Task: estimate the optPBE-vdW result for neutral interstitial Xe in Zr$_2$S$_3$ in P$\bar{3}$1c (cell size N$_{atoms}$ = 40).
Answer: DOS within ~0.4 eV of E$_F$ 0.526 states/eV per atom

Task: estimate the LDA result for HfIrRhSn in I-4m2 (remark: doubtful: the average over energy may be far from the value at the Fermi level itself, and can even change the other way).
Answer: DOS within ~0.4 eV of E$_F$ 0.534 states/eV per atom